Relaxed structures from a DFT study of these cases:
- a Ga vacancy with added 2 H near the interface of amorphous Al2O3 on amorphous InGaZnO4
- a Ga vacancy near the interface of amorphous Al2O3 on amorphous InGaZnO4

They can include metastable forms and reference structures, such as a clean host or a free molecule. Learned potentials proposed many of the starting structures, and made any amorphous part.

A periodic cell (Al52Ga19H2In20O158Zn20, charge +5), relaxed in r2SCAN:
271
Lattice="11 0 0 0 11 0 0 0 25.6374" pbc="T T T"
O 7.54 9.501 0.248
Ga 8.316 3.731 0.284
O 0.263 9.923 0.276
In 2.605 3.938 0.53
O 5.663 7.197 0.649
Zn 6.916 0.275 0.705
Zn 3.554 0.442 0.667
In 9.383 9.089 1.013
Ga 5.723 5.312 1.05
In 10.954 6.131 1.131
In 3.576 7.508 1.133
O 5.832 3.251 1.158
O 9.011 5.257 1.163
O 1.391 7.708 1.171
O 3.869 5.348 1.468
O 9.109 2.596 1.57
Zn 10.982 2.918 1.64
O 0.481 0.994 1.789
O 3.262 2.109 1.773
O 3.269 9.852 1.765
Zn 1.402 9.61 1.878
O 0.987 4.46 2.18
O 5.714 0.271 2.386
Ga 5.417 2.11 2.477
O 9.6 7.543 2.503
O 8.75 10.607 2.462
O 6.402 5.622 2.85
Zn 8.417 5.858 2.947
Ga 10.325 0.346 3.032
O 4.309 7.744 3.157
Zn 8.596 2.948 3.347
Ga 2.722 1.991 3.53
O 0.321 9.746 3.527
In 4.217 9.919 3.625
O 6.92 2.188 3.679
O 0.996 6.716 3.749
Zn 4.854 4.794 3.764
Ga 10.656 7.971 3.942
In 7.334 0.04 4.039
O 4.445 2.775 3.975
Ga 1.348 4.886 3.964
Zn 2.821 7.152 4.238
O 9.306 4.42 4.344
In 6.069 7.417 4.299
O 1.508 3.002 4.417
O 9.926 1.423 4.466
O 2.884 0.449 4.566
O 3.156 5.227 4.619
O 5.994 9.519 4.618
O 7.976 6.912 4.953
Zn 1.437 10.057 5.109
O 2.891 8.816 5.202
Ga 5.796 2.578 5.347
Zn 10.693 3.181 5.329
O 6.178 4.387 5.422
O 10.592 8.152 5.748
O 8.462 10.097 5.684
O 6.779 1.179 5.93
O 0.748 4.872 5.919
In 8.199 5.037 5.999
O 5.209 6.976 6.176
In 9.8 0.532 6.436
In 2.666 4.015 6.378
Zn 2.95 0.906 6.614
In 8.653 8.189 6.615
O 4.322 2.573 6.697
Zn 0.258 6.545 6.671
O 0.747 10.653 6.817
O 9.746 2.658 6.999
In 3.716 8.105 6.989
Zn 5.522 5.281 7.085
O 4.346 10.378 7.204
In 6.611 10.622 7.189
O 1.751 2.383 7.322
O 9.364 6.259 7.403
O 1.657 7.578 7.676
O 3.704 5.234 7.81
O 7.223 4.491 7.892
O 7.079 8.752 7.934
Ga 0.836 9.206 7.994
O 8.512 0.415 8.108
Ga 4.522 2.356 8.531
In 8.024 2.518 8.464
In 0.211 3.027 8.605
O 6.143 1.553 8.708
O 10.108 8.984 8.666
O 4.253 8.349 9.033
Zn 8.596 5.45 9.062
Ga 4.151 10.287 9.057
O 3.471 0.994 9.23
H 1.788 6.712 9.294
O 2.003 9.761 9.383
O 10.937 1.232 9.638
O 9.424 3.745 9.598
Ga 3.491 5.11 9.618
Zn 1.666 0.621 9.829
In 6.246 8.096 9.759
O 1.718 3.952 9.9
In 9.405 10.922 9.927
O 4.299 3.447 10.018
O 8.019 7.063 10.147
Ga 9.718 7.921 10.118
O 2.226 6.518 10.173
O 5.097 6.147 10.256
O 5.619 10.134 10.322
Zn 2.84 8.317 10.406
Zn 6.219 1.062 10.618
O 8.094 1.439 10.584
O 10.389 6.45 10.909
Ga 2.878 2.907 11.147
O 9.698 9.392 11.293
In 0.897 5.176 11.545
O 2.18 1.296 11.647
In 9.183 2.73 11.738
O 5.33 5.926 11.651
H 2.91 10.526 11.724
O 3.184 9.596 11.947
Zn 8.664 6.258 12.03
O 5.184 1.173 12.233
O 0.003 3.44 12.311
O 2.874 4.376 12.266
O 4.79 7.021 12.338
O 5.803 8.084 12.274
O 8.217 4.498 12.382
Zn 5.236 10.202 12.39
O 10.117 0.92 12.807
Ga 0.901 1.338 13.003
Ga 9.828 9.137 13.122
O 8.474 7.808 13.225
O 0.569 8.256 13.348
Ga 2.07 9.284 13.436
Ga 5.95 2.017 13.638
O 0.399 5.596 13.578
O 7.793 2.175 13.71
Zn 3.984 4.383 13.79
O 5.837 3.846 13.885
Al 7.753 4.059 14.024
Ga 6.87 8.286 13.979
O 6.376 10.078 14.034
O 1.576 10.896 14.029
Al 0.064 3.958 14.14
O 1.118 2.545 14.317
Al 0.564 6.953 14.617
O 9.598 9.941 14.718
In 9.317 1.058 14.824
O 9.426 3.729 14.865
O 3.192 9.109 14.901
O 7.506 5.628 14.957
O 5.35 1.416 15.326
O 4.167 5.765 15.272
O 5.736 7.595 15.308
O 2.055 6.782 15.479
Al 3.748 7.526 15.55
Al 6.229 10.896 15.635
O 3.201 3.484 15.665
O 10.254 7.228 15.72
Al 2.124 10.466 15.747
Al 5.884 5.697 15.791
O 0.743 4.299 15.985
Al 1.433 2.523 16.075
Al 2.444 5.087 16.068
Al 8.659 6.483 16.088
O 7.838 0.311 16.22
Al 9.917 8.98 16.232
O 2.401 1.077 16.309
O 8.178 8.256 16.261
O 0.635 9.621 16.33
O 10.6 1.883 16.45
Al 4.659 2.737 16.388
Al 9.762 3.517 16.704
O 5.808 4.099 16.679
O 5.545 9.727 16.762
Al 6.57 8.223 16.979
O 8.924 5.104 17.175
O 8.075 2.776 17.272
O 6.7 6.382 17.354
O 3.944 7.68 17.355
Al 7.283 4.306 17.648
O 2.821 10.152 17.571
Al 7.901 1.117 17.8
O 2.524 5.264 17.816
O 4.36 2.01 17.937
Al 4.277 9.331 17.925
O 1.593 2.634 18.017
Al 1.068 9.596 18.055
Al 2.705 1.123 18.157
Al 2.751 6.878 18.445
O 10.177 9.106 18.373
O 10.347 3.506 18.485
O 6.486 0.497 18.649
Al 10.926 1.786 18.639
O 1.401 7.972 18.579
O 9.371 0.788 18.719
Al 1.181 4.322 18.663
O 6.761 8.499 18.728
O 0.963 0.22 18.776
O 0.137 5.755 18.843
Al 9.48 5.05 19.217
Al 7.225 6.771 19.178
O 7.489 4.76 19.339
O 8.971 6.853 19.281
Al 10.72 7.434 19.251
Al 5.167 1.527 19.491
Al 9.497 10.272 19.616
O 4.579 9.341 19.677
Al 6.408 9.964 19.848
O 3.402 0.884 19.854
O 3.484 6.732 20.013
O 0.498 1.912 20.41
O 1.895 4.259 20.352
O 5.971 6.394 20.375
O 6.03 2.813 20.464
O 8.036 10.168 20.515
Al 1.011 0.194 20.701
Al 6.169 4.627 20.827
Al 4.877 7.757 20.825
O 2.112 9.771 20.834
O 5.605 0.364 20.903
O 9.799 4.73 20.935
O 0.139 7.485 20.976
O 10.502 10.318 21.02
Al 3.793 10.492 20.975
Al 2.964 5.469 21.126
Al 1.303 3 21.483
O 6.237 8.795 21.48
O 4.398 4.568 21.666
Al 6.63 1.68 21.842
Al 0.07 5.802 21.826
Al 1.689 8.186 21.783
O 3.623 8.262 22.047
O 1.828 6.291 22.193
Al 7.629 9.635 22.161
O 8.296 2.356 22.264
O 7.221 4.863 22.316
Al 8.912 4.203 22.401
O 1.005 0.48 22.511
O 2.694 2.461 22.51
O 0.429 3.969 22.639
Al 10.635 10.243 22.85
O 3.884 10.957 22.769
Al 4.145 3.365 22.939
O 7.026 0.122 23.032
O 9.101 9.094 22.996
O 5.616 2.398 23.147
O 9.793 5.948 23.092
Al 2.47 0.854 23.312
O 0.798 8.874 23.284
O 5.053 6.467 23.598
Al 6.608 5.782 23.71
Al 4.149 7.926 23.677
Al 5.372 10.854 23.75
Al 9.293 7.471 23.765
Al 8.718 1.711 23.88
O 10.034 0.542 24.199
O 9.354 3.536 24.235
O 7.598 7.193 24.219
Al 0.143 3.924 24.343
O 5.359 9.152 24.263
O 4.06 3.487 24.711
O 2.848 8.073 24.831
O 2.156 0.509 24.976
Al 5.723 2.653 25.024
Al 1.058 8.408 25.024
O 6.728 4.638 25.106
O 7.505 1.967 25.184
O 1.036 5.149 25.222
O 10.287 7.664 25.233
Al 6.544 8.238 25.206
O 5.199 0.817 25.257
O 0.659 2.585 25.384
Al 0.459 0.748 25.515

A periodic cell (Al52Ga19H2In20O158Zn20, charge +5), relaxed in r2SCAN:
271
Lattice="11 0 0 0 11 0 0 0 25.6374" pbc="T T T"
O 7.537 9.512 0.248
Ga 8.3 3.737 0.294
O 0.256 9.932 0.276
In 2.591 3.938 0.536
O 5.652 7.201 0.631
Zn 6.909 0.284 0.708
Zn 3.548 0.454 0.672
In 9.379 9.098 1.019
Ga 5.707 5.318 1.051
In 10.947 6.139 1.133
In 3.565 7.515 1.124
O 5.83 3.256 1.164
O 8.999 5.265 1.16
O 1.383 7.718 1.161
O 3.854 5.361 1.443
O 9.096 2.601 1.572
Zn 10.969 2.918 1.647
O 0.474 0.998 1.79
O 3.253 2.116 1.773
O 3.269 9.856 1.758
Zn 1.402 9.618 1.876
O 0.975 4.461 2.174
O 5.716 0.273 2.382
Ga 5.434 2.11 2.485
O 9.602 7.544 2.496
O 8.758 10.607 2.47
O 6.396 5.62 2.846
Ga 10.334 0.34 3.046
Zn 8.42 5.851 2.951
O 4.309 7.746 3.139
Zn 8.611 2.928 3.365
Ga 2.728 1.976 3.533
O 0.331 9.743 3.531
In 4.218 9.915 3.621
O 6.931 2.175 3.691
O 1.001 6.718 3.727
Zn 4.878 4.778 3.79
Ga 10.659 7.968 3.936
O 4.453 2.76 3.981
Ga 1.346 4.886 3.955
In 7.34 0.025 4.052
Zn 2.828 7.142 4.219
O 9.32 4.409 4.348
In 6.074 7.412 4.277
O 1.518 3.002 4.407
O 9.944 1.422 4.477
O 2.88 0.431 4.562
O 3.165 5.221 4.597
O 6 9.503 4.597
O 7.988 6.902 4.927
Zn 1.445 10.019 5.124
O 2.909 8.793 5.203
Ga 5.798 2.553 5.359
Zn 10.716 3.174 5.355
O 6.192 4.363 5.423
O 10.599 8.149 5.739
O 8.493 10.091 5.669
O 6.774 1.144 5.931
O 0.757 4.881 5.899
In 8.21 5.038 5.99
O 5.257 6.966 6.169
In 2.673 3.993 6.346
In 9.831 0.507 6.44
Zn 2.923 0.87 6.641
In 8.65 8.189 6.591
O 4.33 2.553 6.7
Zn 0.27 6.551 6.667
O 0.789 10.634 6.842
O 9.781 2.626 7.023
In 3.744 8.074 6.98
Zn 5.539 5.264 7.083
O 4.327 10.363 7.226
O 1.741 2.372 7.275
In 6.593 10.641 7.253
O 9.369 6.268 7.393
O 3.699 5.241 7.744
O 1.67 7.573 7.68
O 7.253 4.475 7.885
O 7.114 8.768 7.947
O 8.539 0.409 8.114
Ga 0.894 9.212 8.053
Ga 4.527 2.312 8.529
In 8.049 2.511 8.459
In 0.257 2.952 8.633
O 6.165 1.529 8.7
O 10.165 9.002 8.717
Zn 8.624 5.441 9.048
O 4.282 8.302 9.011
Ga 4.078 10.243 9.08
O 3.456 0.987 9.242
H 1.839 6.758 9.192
O 2.078 9.709 9.45
Ga 3.496 5.106 9.549
O 9.457 3.732 9.605
O 0.012 1.179 9.701
In 6.261 8.079 9.756
O 1.73 3.935 9.895
In 9.433 10.917 9.928
O 4.319 3.458 9.975
Zn 1.726 0.517 10.052
O 5.145 6.101 10.133
O 2.231 6.488 10.085
O 8.054 7.053 10.135
Ga 9.744 7.927 10.144
O 5.592 10.124 10.316
Zn 2.969 8.207 10.495
Zn 6.25 1.03 10.612
O 8.119 1.437 10.591
O 10.408 6.484 10.988
Ga 2.922 2.944 11.13
O 9.661 9.399 11.326
In 0.93 5.194 11.528
O 5.529 5.738 11.472
O 2.209 1.395 11.72
In 9.203 2.759 11.716
Zn 8.635 6.283 12.028
O 3.332 9.203 12.055
O 5.185 1.228 12.202
O 2.908 4.427 12.241
O 5.871 7.894 12.183
O 0.007 3.481 12.331
O 4.991 6.713 12.3
Zn 4.974 10.268 12.274
O 8.228 4.509 12.393
O 10.139 0.951 12.836
Ga 0.912 1.408 13.014
Ga 9.782 9.151 13.151
Ga 2.026 9.374 13.227
O 8.434 7.826 13.268
O 0.543 8.331 13.389
Ga 5.936 2.037 13.629
O 0.484 5.625 13.595
O 7.779 2.185 13.729
Zn 3.984 4.41 13.774
O 5.83 3.865 13.906
Ga 6.759 8.279 13.875
Al 7.755 4.064 14.027
O 6.101 10.033 14.027
O 1.635 10.914 14.032
Al 0.066 4.003 14.146
O 1.1 2.578 14.354
Al 0.585 7.004 14.613
H 4.143 9.585 14.655
O 9.566 9.972 14.745
In 9.32 1.099 14.833
O 9.43 3.752 14.873
O 3.303 9.149 14.916
O 7.502 5.63 14.962
O 5.31 1.423 15.314
O 4.156 5.742 15.305
O 5.709 7.588 15.292
O 2.077 6.859 15.493
Al 3.781 7.475 15.599
Al 6.203 10.913 15.623
O 3.174 3.5 15.691
O 10.257 7.243 15.705
Al 5.887 5.672 15.791
Al 2.039 10.529 15.764
O 0.731 4.345 16.009
Al 1.426 2.572 16.103
Al 2.429 5.112 16.081
Al 8.664 6.495 16.069
O 7.805 0.33 16.198
Al 9.892 8.985 16.241
O 2.373 1.11 16.329
O 8.181 8.251 16.306
O 0.622 9.62 16.33
Al 4.637 2.745 16.393
O 10.594 1.908 16.473
Al 9.752 3.543 16.715
O 5.802 4.087 16.689
O 5.518 9.729 16.742
Al 6.559 8.223 16.976
O 8.906 5.126 17.177
O 8.071 2.786 17.272
O 6.658 6.385 17.356
O 3.944 7.69 17.382
O 2.804 10.156 17.547
Al 7.275 4.312 17.657
Al 7.88 1.125 17.791
O 2.509 5.292 17.827
O 4.342 2.015 17.942
Al 4.265 9.351 17.936
O 1.581 2.664 18.034
Al 1.057 9.605 18.068
Al 2.684 1.15 18.177
O 10.171 9.122 18.376
O 10.329 3.527 18.495
Al 2.742 6.895 18.472
O 6.466 0.5 18.639
Al 10.905 1.805 18.637
O 1.391 7.984 18.589
O 9.353 0.794 18.708
Al 1.161 4.348 18.677
O 6.732 8.511 18.724
O 0.955 0.24 18.768
O 0.114 5.776 18.843
Al 9.46 5.07 19.23
Al 7.204 6.782 19.177
O 7.481 4.772 19.343
O 8.95 6.874 19.294
Al 10.701 7.45 19.262
Al 5.154 1.533 19.497
Al 9.481 10.286 19.617
O 4.559 9.355 19.682
O 3.387 0.891 19.862
Al 6.391 9.971 19.854
O 3.471 6.744 20.037
O 0.482 1.926 20.409
O 1.873 4.281 20.364
O 5.955 6.399 20.376
O 6.022 2.82 20.461
O 8.02 10.178 20.512
Al 0.995 0.21 20.704
Al 6.156 4.634 20.833
Al 4.867 7.762 20.841
O 2.089 9.782 20.825
O 5.594 0.373 20.901
O 9.79 4.743 20.943
O 0.128 7.495 20.983
O 10.486 10.336 21.019
Al 3.774 10.491 20.986
Al 2.951 5.478 21.146
Al 1.285 3.012 21.488
O 6.228 8.803 21.476
O 4.385 4.568 21.667
Al 6.623 1.687 21.845
Al 0.06 5.813 21.839
Al 1.675 8.202 21.79
O 3.611 8.303 22.047
O 1.819 6.311 22.207
Al 7.617 9.645 22.163
O 8.288 2.366 22.266
O 7.208 4.872 22.318
Al 8.9 4.218 22.41
O 0.994 0.495 22.51
O 2.678 2.473 22.509
O 0.418 3.983 22.646
O 3.872 10.974 22.771
Al 4.134 3.367 22.943
Al 10.621 10.258 22.854
O 7.013 0.131 23.027
O 9.09 9.104 22.994
O 5.605 2.403 23.146
O 9.777 5.959 23.096
Al 2.457 0.868 23.317
O 0.787 8.892 23.284
O 5.04 6.489 23.554
Al 6.591 5.795 23.709
Al 4.141 7.947 23.675
Al 9.28 7.483 23.768
Al 5.361 10.871 23.752
Al 8.713 1.727 23.884
O 10.025 0.552 24.198
O 9.341 3.547 24.238
O 7.583 7.205 24.215
O 5.354 9.167 24.261
Al 0.13 3.933 24.351
O 4.048 3.49 24.712
O 2.838 8.088 24.823
O 2.147 0.519 24.978
Al 5.713 2.663 25.028
Al 1.047 8.419 25.025
O 6.707 4.646 25.102
O 7.495 1.977 25.183
O 1.026 5.157 25.222
O 10.277 7.675 25.231
Al 6.539 8.253 25.208
O 5.191 0.829 25.259
O 0.646 2.591 25.385
Al 0.451 0.755 25.522

A periodic cell (Al52Ga19H2In20O158Zn20, charge +5), relaxed in r2SCAN:
271
Lattice="11 0 0 0 11 0 0 0 25.6374" pbc="T T T"
Ga 8.322 3.685 0.235
O 5.503 7.171 0.341
O 7.513 9.504 0.292
O 0.257 9.921 0.265
In 2.585 3.927 0.526
Zn 6.864 0.271 0.736
Zn 3.548 0.449 0.681
Ga 5.682 5.336 0.963
O 8.95 5.254 1.044
In 9.383 9.123 0.999
In 10.92 6.121 1.095
In 3.534 7.538 1.131
O 1.37 7.707 1.138
O 5.854 3.304 1.155
O 9.121 2.601 1.549
O 3.843 5.363 1.45
Zn 10.993 2.885 1.654
O 0.478 0.965 1.792
O 3.251 2.143 1.759
O 3.262 9.845 1.765
Zn 1.391 9.634 1.886
O 0.953 4.455 2.189
O 5.686 0.293 2.395
O 9.553 7.496 2.409
O 8.756 10.623 2.45
Ga 5.456 2.138 2.468
O 6.375 5.756 2.721
Zn 8.349 5.845 2.82
Ga 10.335 0.326 3.069
O 4.32 7.784 3.138
Zn 8.649 2.963 3.338
Ga 2.765 1.998 3.53
O 0.286 9.691 3.51
O 6.975 2.183 3.634
Zn 4.87 4.849 3.676
O 0.977 6.752 3.705
In 4.184 9.947 3.665
Ga 1.359 4.929 3.944
Ga 10.537 7.913 3.877
O 4.487 2.814 3.955
In 7.331 0.034 4.052
Zn 2.801 7.213 4.174
O 9.338 4.496 4.285
O 9.973 1.518 4.424
In 6.053 7.453 4.356
O 2.864 0.434 4.506
O 1.597 3.035 4.475
O 3.175 5.297 4.549
O 5.974 9.545 4.639
O 8.033 7.066 4.883
O 6.332 4.474 5.206
Ga 5.904 2.666 5.288
Zn 10.695 3.272 5.293
O 2.958 8.761 5.346
Zn 1.213 9.539 5.259
O 8.664 10.146 5.51
O 10.636 8.177 5.681
O 6.785 1.191 5.889
O 0.778 4.915 5.9
In 8.214 5.196 5.913
O 5.322 6.872 6.234
In 2.713 4.016 6.28
In 9.825 0.599 6.399
Zn 2.602 0.704 6.468
In 8.643 8.338 6.581
O 4.638 3.109 6.723
Zn 0.227 6.557 6.711
O 0.802 10.673 6.814
O 9.995 2.64 7.022
Zn 5.5 5.052 7.026
In 3.568 7.589 7.053
O 4.248 0.041 7.423
O 9.335 6.387 7.362
In 6.462 10.858 7.371
O 2.171 2.364 7.485
O 3.501 5.477 7.69
O 1.529 7.648 7.665
O 7.324 4.486 7.779
O 7.081 8.954 7.88
O 8.51 0.518 8.061
Ga 0.853 9.282 8.107
Ga 4.314 2.198 8.336
In 8.032 2.584 8.475
O 6.101 1.645 8.687
In 0.351 2.909 8.655
O 10.091 9.072 8.68
O 4.207 8.435 8.878
Zn 8.638 5.473 8.997
Ga 3.968 10.333 9.133
Ga 3.344 5.143 9.491
O 2.044 9.746 9.466
O 0.015 1.097 9.608
O 9.48 3.758 9.58
In 6.205 8.146 9.627
O 3.49 1.113 9.694
O 4.287 3.55 9.736
In 9.355 10.951 9.894
O 1.719 3.854 9.959
O 5.18 6.189 9.993
O 8.008 7.11 10.045
Ga 9.702 7.961 10.111
Zn 1.625 0.414 10.287
O 5.576 10.171 10.253
Zn 2.889 8.11 10.411
Zn 6.171 1.128 10.569
O 8.087 1.48 10.591
O 2.444 6.319 10.587
Ga 3.089 2.666 10.92
O 10.325 6.517 10.985
O 5.464 5.833 11.348
O 9.676 9.433 11.299
In 0.893 5.241 11.465
In 9.205 2.79 11.724
O 2.131 1.39 11.827
H 4.11 4.55 11.894
Zn 8.507 6.28 11.932
O 3.276 9.3 11.938
O 5.842 7.959 12.136
O 5.19 1.254 12.219
O 4.911 6.848 12.184
Zn 4.966 10.276 12.221
O 10.967 3.599 12.345
O 3.367 4.039 12.27
O 8.154 4.509 12.37
O 10.139 1.042 12.871
Ga 0.914 1.39 13.143
Ga 9.781 9.068 13.107
O 8.383 7.807 13.213
Ga 2.05 9.382 13.203
O 0.57 8.31 13.368
O 0.806 5.591 13.608
Ga 5.953 2.041 13.657
O 7.794 2.2 13.768
Ga 6.716 8.272 13.848
O 5.841 3.863 13.965
Al 7.765 4.077 14.034
O 6.08 10.032 14.015
Al 0.12 4.045 14.136
Zn 3.91 4.131 14.089
O 1.586 10.868 14.095
O 1.215 2.667 14.356
Al 0.666 6.992 14.598
H 4.141 9.561 14.648
O 9.565 9.939 14.675
In 9.29 1.064 14.84
O 9.475 3.849 14.845
O 3.301 9.114 14.894
O 7.485 5.62 14.971
O 5.313 1.417 15.349
O 5.704 7.562 15.286
O 4.126 5.722 15.372
O 2.068 6.896 15.622
O 10.249 7.201 15.588
Al 6.193 10.89 15.62
Al 3.784 7.468 15.651
O 3.186 3.482 15.825
Al 5.875 5.641 15.808
Al 2.006 10.487 15.819
Al 8.676 6.459 16.043
Al 1.419 2.56 16.139
O 0.744 4.348 16.084
Al 9.892 8.939 16.14
O 7.805 0.277 16.199
Al 2.417 5.146 16.189
O 8.207 8.215 16.316
O 2.343 1.081 16.363
O 10.598 1.913 16.401
O 0.574 9.581 16.382
Al 4.66 2.692 16.496
Al 9.779 3.551 16.692
O 5.796 4.059 16.738
O 5.516 9.704 16.727
Al 6.566 8.203 16.976
O 8.087 2.751 17.211
O 8.913 5.112 17.17
O 6.657 6.365 17.365
O 3.994 7.672 17.434
O 2.777 10.099 17.544
Al 7.305 4.273 17.646
Al 7.873 1.1 17.789
O 2.546 5.291 17.93
Al 4.277 9.355 17.948
O 4.307 1.945 18.011
O 1.563 2.642 18.071
Al 1.044 9.542 18.134
Al 2.65 1.103 18.234
O 10.305 3.492 18.495
O 10.216 9.068 18.497
O 6.462 0.495 18.649
Al 2.841 6.893 18.59
O 1.433 7.92 18.648
O 9.355 0.762 18.693
Al 10.89 1.79 18.675
Al 1.165 4.335 18.708
O 6.756 8.501 18.715
O 0.947 0.226 18.778
O 0.098 5.735 18.868
Al 7.209 6.789 19.161
O 7.514 4.68 19.338
Al 9.451 5.026 19.26
O 8.944 6.824 19.323
Al 10.7 7.408 19.297
Al 5.122 1.444 19.556
O 4.577 9.455 19.649
Al 9.474 10.262 19.634
O 3.351 0.822 19.945
Al 6.363 9.919 19.874
O 3.549 6.718 20.176
O 0.454 1.914 20.435
O 1.872 4.259 20.398
O 6.027 6.329 20.381
O 5.993 2.795 20.452
O 8.009 10.151 20.506
Al 0.976 0.2 20.715
Al 6.207 4.575 20.785
O 1.974 9.713 20.766
O 5.677 0.36 20.968
O 9.798 4.697 20.973
O 0.097 7.444 21.023
Al 3.69 10.297 21.024
O 10.44 10.375 21.058
Al 2.953 5.427 21.202
Al 4.995 7.51 21.245
Al 1.272 2.99 21.507
O 6.263 8.777 21.505
O 4.4 4.519 21.711
Al 6.652 1.691 21.785
Al 1.632 8.178 21.782
Al 0.062 5.776 21.872
O 3.597 8.501 22.024
O 8.28 2.366 22.235
O 1.838 6.32 22.239
Al 7.646 9.652 22.163
O 7.197 4.84 22.303
Al 8.888 4.19 22.432
O 0.998 0.459 22.521
O 2.653 2.443 22.525
O 0.458 3.995 22.667
O 3.865 10.98 22.773
Al 4.133 3.278 22.923
Al 10.615 10.243 22.865
O 5.103 6.762 23.045
O 9.094 9.084 23.008
O 7.158 0.173 23.09
O 5.575 2.252 23.144
O 9.763 5.932 23.117
Al 2.45 0.842 23.326
O 0.78 8.876 23.285
Al 6.531 5.85 23.6
Al 5.396 0.042 23.699
Al 4.134 8.151 23.662
Al 8.604 1.579 23.821
Al 9.264 7.461 23.763
O 10.005 0.522 24.198
O 9.337 3.518 24.207
O 7.544 7.218 24.176
O 5.39 9.299 24.229
Al 0.113 3.904 24.355
O 4.051 3.5 24.683
O 2.845 8.109 24.811
O 2.145 0.504 24.991
Al 5.714 2.708 25.031
O 6.571 4.669 24.976
Al 1.038 8.415 25.017
O 7.479 2.006 25.172
O 1.019 5.132 25.224
O 10.26 7.671 25.223
Al 6.533 8.313 25.152
O 5.194 0.87 25.292
O 0.65 2.573 25.387
Al 0.442 0.743 25.519
